Simulation summary

CsPaSe2Cl (P2_1/m) by r²SCAN+rVV10 => centre of gravity of the occupied Se 4p states with respect to the top of the valence band -2.86 eV, n(Cl 3p) per atom summed over filled states 5.4, centre of gravity of the occupied Cl 3p states with respect to the top of the valence band -4.41 eV
RbKThCl6 (P-31c) by r²SCAN+rVV10 => centre of gravity of the occupied Th 5f states with respect to the top of the valence band -0.60 eV, n(Cl 3p) per atom summed over filled states 5.5, centre of gravity of the occupied Cl 3p states with respect to the top of the valence band -0.82 eV
Pb7PoBr12 (R-3) by r²SCAN+rVV10 => centre of gravity of the occupied Br 4p states with respect to the top of the valence band -2.02 eV
RbBi2CuBr8 (P-1) by r²SCAN+rVV10 => centre of gravity of the occupied Cu 3d states with respect to the top of the valence band -0.39 eV, n(Br 4p) per atom summed over filled states 5.4, centre of gravity of the occupied Br 4p states with respect to the top of the valence band -2.69 eV
Ra2LaAg5S6 (C2/m) by r²SCAN+rVV10 => centre of gravity of the occupied S 3p states with respect to the top of the valence band -2.53 eV
BaYAuTe3 (C2/m) by r²SCAN+rVV10 => centre of gravity of the occupied Te 5s states with respect to the top of the valence band -11.00 eV, n(Te 5p) per atom summed over filled states 4.9, centre of gravity of the occupied Te 5p states with respect to the top of the valence band -2.51 eV
CsHgScBr6 (P312) by r²SCAN+rVV10 => centre of gravity of the occupied Br 4p states with respect to the top of the valence band -1.43 eV
NaGdTe2 (R-3m) by r²SCAN+rVV10 => centre of gravity of the occupied Te 5p states with respect to the top of the valence band -1.71 eV
UI2Br2 (C2/c) by r²SCAN+rVV10 => centre of gravity of the occupied Br 4p states with respect to the top of the valence band -3.23 eV
K3GeSe3 (C2/m) by r²SCAN+rVV10 => centre of gravity of the occupied Se 4p states with respect to the top of the valence band -1.36 eV
Tl4I3Br (P2/c) by r²SCAN+rVV10 => centre of gravity of the occupied Br 4p states with respect to the top of the valence band -2.19 eV
Tl4TeCl2 (I-42d) by r²SCAN+rVV10 => centre of gravity of the occupied Te 5p states with respect to the top of the valence band -1.48 eV, n(Cl 3p) per atom summed over filled states 5.4, centre of gravity of the occupied Cl 3p states with respect to the top of the valence band -3.17 eV